Ge7C (P3m1); PET-OMAD-S (machine-learned potential); ΔHf 0.32 eV atom⁻¹
Ba3Y2S6 (I4/mmm); PET-OMAD-S (machine-learned potential); ΔHf -2.07 eV atom⁻¹